r2SCAN meta-GGA run on Ti2CrMnIr2Al2 (P-4m2, no. 115) finished: stiffness matrix element C11 = 387 GPa, stiffness matrix element C12 = 95.2 GPa, stiffness matrix element C13 = 131 GPa, stiffness matrix element C33 = 332 GPa, stiffness matrix element C44 = 148 GPa, stiffness matrix element C66 = 110 GPa
r2SCAN meta-GGA run on tricobalt tetrasulfide (Co3S4) (C2/m, no. 12) finished: formation energy per atom = -0.47 eV/atom; vs measured: Co3S4 (Fd-3m): formation enthalpy = -359.2 kJ/mol (298 K)
r2SCAN meta-GGA run on In8GaBi2 (Immm, no. 71) finished: resistivity–mean free path product along the worst axis = 17.0 ×10⁻¹⁶ Ω m²
r2SCAN+rVV10 run on CaSb2 (P21/m) finished: resistivity–mean free path product along the worst axis = 132 ×10⁻¹⁶ Ω m²
r2SCAN+rVV10 run on KLiSrBr4 (P21/m, no. 11) finished: theoretical Eg^dir = 4.81 eV
r2SCAN+rVV10 run on Sn3BiAs4 (Cmmm, no. 65) finished: avg. Bader vol. (Sn) = 22.0 Å³, avg. Bader vol. (Bi) = 25.3 Å³, avg. Bader vol. (As) = 25.7 Å³
r2SCAN meta-GGA run on Na2CrHf2S6 (C2/m, no. 12) finished: electron effective mass for density of states calculations = 2.2 m₀, effective density of states in the conduction band at 300 K = 8.5e+19 per cm³, ΔE to next CB (same spin) = 0.03 eV, effective hole mass = 3.8 m₀, mdh* = 5.6 m₀, hole effective density of states (Nv) at 300 K = 3.3e+20 per cm³
r2SCAN meta-GGA run on Eu4Os6O19 (I23, no. 197) finished: avg. Bader vol. (Eu) = 17.2 Å³, avg. Bader vol. (Os) = 10.4 Å³, avg. Bader vol. (O) = 12.6 Å³
r2SCAN meta-GGA run on Y6Ru5Au (Immm, no. 71) finished: mean Bader charge on yttrium atoms = 1.54 e, mean Bader charge on ruthenium atoms = -1.54 e, mean Bader charge on gold atoms = -1.54 e
r2SCAN+U run on Rb2NiSnF6 (Fm-3m, no. 225) finished: energy above hull (E_hull) = 105 meV per atom, mass per unit volume = 4.62 g/cm³, heat of formation with spin-orbit effects included = -2.604 eV/atom
r2SCAN meta-GGA run on L21 Zr2TiAl finished: imaginary part of the interband dielectric function at 3 eV = 19, imaginary part of the interband dielectric function at 5 eV = 7.4
r2SCAN+rVV10 run on C9H24CoNP2S (P-1) finished: C 2p orbital occupancy per atom = 3.4, centroid of the occupied C 2p PDOS (E_VBM = 0) = -5.32 eV, P 3p orbital occupancy per atom = 2.4, centroid of the occupied P 3p PDOS (E_VBM = 0) = -4.21 eV, S 3p orbital occupancy per atom = 4.3, centroid of the occupied S 3p PDOS (E_VBM = 0) = -3.08 eV